compound	space group	system	functional	remark	result	measured
lanthanum indate	Imma	-	HSE06	-	heat of formation -2.6 eV atom⁻¹	-
MnCoTe2	P-4m2	sheet, 1 layer	LDA	doubtful: the cells may be in different spin or electronic states, so their differences needn't come from the stated change	vacuum work function 4.6 eV	-
BaCu4P2	C2/m	(110) face, d_slab = 3.8 Å	HSE06	doubtful: it includes the strain energy of another functional's geometry	surface energy per unit area 0.8 J m-2	-
InAlPSb	R3m	(11-20) face, d_slab = 6.3 Å	PBEsol	-	surface energy per unit area 0.5 J m-2	-
ordered Mg0.5Cd0.5Te	Pmc2_1	(110) face, d_slab = 7.9 Å	HSE06	-	calculated minimum direct band gap 2.718 eV	-
Ca6YSe8	Fm-3m	neutral selenium vacancy (V_Se) (5-fold site), 30-atom simulation cell	rev-vdW-DF2	-	density of electronic states g(E) within roughly 0.4 eV on either side of the Fermi level 0.002 states/eV per atom	-
Y2Ge3N4O3	P-421m	-	HSE06	-	calculated minimum direct band gap 4.059 eV	-
PdTl2Br6	Fm-3m	-	HSE06	-	calculated band gap 1.5 eV	-
ordered AlAs0.6Sb0.4	Cm	tellurium substitutional on antimony (Te_Sb) (site 1 of 2), on 1 of 6 sublattice sites	r2SCAN	-	substitution energy 0.6 eV	-
Sn2SiTeSe2S	Cm	-	HSE06	-	calculated band gap 1.5 eV	-
CaGa2Al2	P4/nmm	(100) surface, 8.6 Å film	rVV10	-	vacuum work function 4.1 eV	-
K2Li2ThS4	C2/m	(010) surface, 4.1 Å film	HSE06	-	mean nearest-neighbour (NN) spacing 2.549 Å; geometric slab thickness excluding atomic radii 3.985 Å; shortest interatomic distance d_min 2.338 Å	-
Hf4S4SeTe3	P3m1	bromine substitutional on sulfur (Br_S) (site 2 of 4), on 1 of 12 sublattice sites	r²SCAN+D3(BJ)	-	substitution energy 0.4 eV	-
Ca3Pt4Ga2	C2/m	(010) face, d_slab = 8.5 Å	HSE06	doubtful: it includes the strain energy of another functional's geometry	surface energy per unit area 1.1 J m-2	-
Ti3Cu2O	P4_132	(001) face, d_slab = 10.0 Å	r²SCAN+rVV10	-	vacuum work function 3.9 eV	-
Ti2GaN	P6_3/mmc	silver substitutional on titanium (Ag_Ti), on 1 of 16 sublattice sites	HSE03	-	density of electronic states g(E) within roughly 0.4 eV on either side of the Fermi level 0.315 states/eV per atom	-
ZnAlPS	R3m	-	r²SCAN+D3(BJ)-ATM	-	heat of formation -0.9 eV atom⁻¹	-
silver(I) arsenate	R3c	-	PBEsol	doubtful: two programs disagree under PBEsol	heat of formation -0.6 eV atom⁻¹	Ag3AsO4 (P-43n): formation enthalpy -634.6 kJ/mol
MgRh2	Fd-3m	-	LAK	-	density of electronic states g(E) within roughly 0.4 eV on either side of the Fermi level 0.886 states/eV per atom	-
Ti8In	I4/mmm	(001) surface, 7.8 Å film	SG4	-	vacuum work function 3.8 eV	-
Ba2MgO3	C2/c	(001) face, d_slab = 18.7 Å	PBEsol	-	electron affinity (EA) 1.4 eV	-
RuIr8	-	(110) thin film, t_film ≈ 12 Å, surface ∥ parent {100}_cubic, outermost Ir → Au	r2SCAN	-	density of electronic states g(E) within roughly 0.2 eV on either side of the Fermi level 0.998 states/eV per atom	-
YZnGeN3	Cc	-	HSEsol	-	calculated largest gap near EF 3.498 eV; calculated HOMO-LUMO gap 3.498 eV	-
HfCoPtIn	R3m	-	r2SCAN	-	density of electronic states g(E) within roughly 0.4 eV on either side of the Fermi level 0.253 states/eV per atom; maximum site-projected spin moment 1.668 μ_B	-